Calculated properties

crystal & space group & system & functional & remark & result & experimental value \\
\hline
Rb3TaSe2Po2 & Fmm2 & (110) surface, 12.7 Å film & DFT (LDA) & - & valence band maximum below the vacuum level 4.89 eV & - \\
Ca2FeN2 & C2/m & (001) surface, 16.9 Å film & DFT-HSE06 & not the ground state & magnetic moment 0.47 μB per atom & - \\
MgCd4SeTe4 & Cm & (010) surface, 6.8 Å film & DFT-PBEsol & - & surface energy 0.32 J m-2 & - \\
Si2CGe & C2/m & - & DFT-PBEsol & - & E_form 0.39 eV atom⁻¹ & - \\
HfMoGe(001) surface & Pnma & slab thickness = 16.5 Å & DFT-HSE06 & - & work function 4.39 eV & - \\
Fr2Ni3Te4 & Fmmm & - & DFT-PBEsol & - & lowest zone-center optical phonon frequency (negative if imaginary) 33.88 1/cm & - \\
HfRuSi & Pnma & (100) surface, 15.9 Å film & BLYP & - & electronic density of states near the Fermi level (within about 0.2 eV) 0.622 states/eV per atom & - \\
Li2ZrF6 & P-31m & (10-11) surface, 12.6 Å film & SOGGA & - & E_vac − E_CBM 3.16 eV & - \\
La2PdGe2 & C2/m & (010) surface, 6.6 Å film & DFT-HSE06 & - & calculated energy gap 0.00 eV & - \\
wurtzite gallium phosphide(11-20) surface & P63mc & slab thickness = 5.7 Å & DFT-r2SCAN & - & E_vac − E_CBM 4.53 eV & GaP (cubic, F-43m): electron affinity 4 eV \\
RuAsSe & P21 & - & DFT-PBEsol & - & bulk elastic modulus 154 GPa & - \\
Pd4NiIn5 & P4/mmm & (110) surface, 6.8 Å film & r²SCAN+rVV10 & - & work function 4.54 eV & - \\